Simulation summary

At the HSE06 + SOC level, hole carriers in trigonal CaSnTeO$_6$ [#163] (remark: The holes are so heavy that they may hop rather than move in bands, which the calculation assumes) shows a thermopower at 300 K for a doping level of 1e+18 cm⁻³ of 738 μV K⁻¹, a thermopower at 300 K for a doping level of 1e+19 cm⁻³ of 540 μV K⁻¹, a thermopower at 300 K for a doping level of 1e+20 cm⁻³ of 342 μV K⁻¹ and a thermopower at 300 K for a doping level of 1e+21 cm⁻³ of 154 μV K⁻¹.

At the r²SCAN + SOC level, electron carriers in monoclinic magnesium pyrovanadate [#15] shows a thermopower at 300 K for a doping level of 1e+18 cm⁻³ of -728 μV K⁻¹, a thermopower at 300 K for a doping level of 1e+19 cm⁻³ of -530 μV K⁻¹, a thermopower at 300 K for a doping level of 1e+20 cm⁻³ of -331 μV K⁻¹ and a thermopower at 300 K for a doping level of 1e+21 cm⁻³ of -136 μV K⁻¹.

According to HSE06 + SOC, electrons in SrHf(BO3)2 [R-3] has a thermopower at 300 K for a doping level of 1e+18 cm⁻³ of -594 μV K⁻¹, a thermopower at 300 K for a doping level of 1e+19 cm⁻³ of -398 μV K⁻¹, a thermopower at 300 K for a doping level of 1e+20 cm⁻³ of -221 μV K⁻¹ and a thermopower at 300 K for a doping level of 1e+21 cm⁻³ of -98 μV K⁻¹.

According to r²SCAN + SOC, holes in InSbS4 [P2/m] (remark: The undoped crystal's own electrons and holes change the coefficient by 10 μV/K or more up to 10¹⁸ per cm³ at 600 K and up to 10¹⁹ at 900 K, and the second set's often at heavier doping and lower temperature too. Those values, of which some even have their sign reversed, hang on the gap, and on giving electrons and holes the same relaxation time. r2SCAN usually makes a gap too narrow. HSE06 gives these bands a gap of 1.13 eV) has a thermopower at 300 K for a doping level of 1e+18 cm⁻³ of 540 μV K⁻¹, a thermopower at 300 K for a doping level of 1e+19 cm⁻³ of 343 μV K⁻¹, a thermopower at 300 K for a doping level of 1e+20 cm⁻³ of 160 μV K⁻¹ and a thermopower at 300 K for a doping level of 1e+21 cm⁻³ of 45 μV K⁻¹.

According to r²SCAN + SOC, hole carriers in orthorhombic BaCu$_2$SiS$_4$ [#23] has a thermopower at 300 K for a doping level of 1e+18 cm⁻³ of 438 μV K⁻¹, a thermopower at 300 K for a doping level of 1e+19 cm⁻³ of 245 μV K⁻¹, a thermopower at 300 K for a doping level of 1e+20 cm⁻³ of 88 μV K⁻¹ and a thermopower at 300 K for a doping level of 1e+21 cm⁻³ of 21 μV K⁻¹.

At the HSE06 hybrid DFT level, electron carriers in beta-thulium pyrosilicate shows a thermopower at 300 K for a doping level of 1e+18 cm⁻³ of -401 μV K⁻¹, a thermopower at 300 K for a doping level of 1e+19 cm⁻³ of -210 μV K⁻¹ and a thermopower at 300 K for a doping level of 1e+20 cm⁻³ of -67 μV K⁻¹.

According to HSE06 + SOC, hole carriers in spinel zinc aluminum sulfide has a thermopower at 300 K for a doping level of 1e+18 cm⁻³ of 691 μV K⁻¹, a thermopower at 300 K for a doping level of 1e+19 cm⁻³ of 492 μV K⁻¹, a thermopower at 300 K for a doping level of 1e+20 cm⁻³ of 295 μV K⁻¹ and a thermopower at 300 K for a doping level of 1e+21 cm⁻³ of 107 μV K⁻¹.

According to HSE06 + SOC, electron carriers in monoclinic Hg$_2$CdTe$_3$ [#9] has a thermopower at 300 K for a doping level of 1e+18 cm⁻³ of -89 μV K⁻¹ and a thermopower at 300 K for a doping level of 1e+19 cm⁻³ of -35 μV K⁻¹.